Formula, Case, Functional, Remark, E(initial) w.r.t. isolated passivated site (q = 0) + gas-phase H₂ [eV]
an As dangling bond (backed by two Ga) near the interface of Al2O3 on As-terminated GaAs(001), "0.7 Å into the GaAs from interface 1, the upper As-terminated (001) face of GaAs against Al2O3, total charge 0, reaction: As-H + H′2 → As-H′ + HH′", r²SCAN, one path at one site in one model; an end point may not be fully relaxed; not checked against measurements, 0.37